rhombohedral V2CaBa2O8 (R-3m) was studied in PBE+U, where its magnetization M equals 0.00 μB per atom.
Within CHGNet 0.3.0 (machine-learned potential), hexagonal ordered Mg0.5Zn0.5 (P63/mmc) (biaxially strained by -1% in the (0001) plane) is found to have an E_strained − E_unstrained of 0.654 meV/atom and a mean biaxial stress (tension positive) of -0.632 GPa.